First-principles data

Within optB88-vdW, a nanosheet of monoclinic TaSnSe4 [P2/m, #10] (1 layer) is found to have a vacuum work function of 5.6 eV.
Within DFT-PBE, the trigonal Mg4SeTe3(11-20) surface [P3m1, #156] (4.5 Å film) is found to have an average nearest-neighbor distance ⟨dNN⟩ of 2.662 angstrom, a slab thickness between the outermost nuclei of 2.834 angstrom and a separation of the closest pair of atoms of 2.522 angstrom.